| formula | symmetry | system | method | low-frequency dielectric constant | experiment |
|---|---|---|---|---|---|
| tetragonal AlGaCaS4 | P4/nbm | - | DFT (PBEsol) | 11 | - |
| rhombohedral ordered PbHf0.5Ti0.5O3 | R3 | keeping the Pb2HfZrO6 lattice | r2SCAN meta-GGA | 22 | - |
| monoclinic aluminium niobate | - | +2% (001) biaxial strain, out-of-plane dimension fixed | r2SCAN meta-GGA | 14 | unstrained AlNbO4 (C2/m): static permittivity 12 (ceramic, at microwave frequency) |
| tetragonal Cu2ScYO2Te2 | P4mm | keeping the YScCu2O2Se2 lattice | DFT (PBEsol) | 19 | - |